DFT results

At the the study of adsorption in HSE06 (starting from r2SCAN's structures) level, the (0001) surface of ZnAl4 (space group R-3m) shows an adsorption energy of O by HSE06 of 0.36 eV.
At the the study of adsorption in HSE06 (starting from r2SCAN+rVV10's structures) level, the (016) facet of Cd6ZnSb2Te4 (space group P2_1/c, no. 14) shows an adsorption energy of O by HSE06 of 1.37 eV, an adsorption energy of S by HSE06 of -0.18 eV and an adsorption energy of O less that of S by HSE06 of 1.55 eV.
At the the study of adsorption in HSE06 (starting from r2SCAN's structures) level, the (201) surface of LaGa6 (space group C2/m) shows an adsorption energy of O by HSE06 of -0.58 eV.
At the the study of adsorption in HSE06 (starting from r2SCAN's structures) level, the (010) facet of ZnIn2SiN4 (space group Pna2_1, no. 33) shows an adsorption energy of O by HSE06 of 2.08 eV, an adsorption energy of S by HSE06 of -0.40 eV and an adsorption energy of O less that of S by HSE06 of 2.48 eV.
According to the study of adsorption in HSE06 (starting from r2SCAN's structures), the (001) facet of Y2PbSnGe2 (space group Pmmn, no. 59) (slab: large) has an adsorption energy of O by HSE06 of 1.22 eV.
At the the study of adsorption in HSE06 (starting from r2SCAN's structures) level, the (001) facet of BaSrC3 (space group C2/m, no. 12) shows an adsorption energy of O by HSE06 of 0.19 eV, an adsorption energy of S by HSE06 of -1.62 eV and an adsorption energy of O less that of S by HSE06 of 1.81 eV.
According to the study of adsorption in HSE06 (starting from r2SCAN's structures), the (001) facet of TaAg6Al2 (space group P4/nmm, no. 129) has an adsorption energy of O by HSE06 of 1.49 eV.
At the the study of adsorption in HSE06 (starting from r2SCAN+rVV10's structures) level, the (110) facet of Ba4SnAs4 (space group P4_2/nmc, no. 137) shows an adsorption energy of O by HSE06 of 0.27 eV, an adsorption energy of S by HSE06 of -0.89 eV and an adsorption energy of O less that of S by HSE06 of 1.16 eV.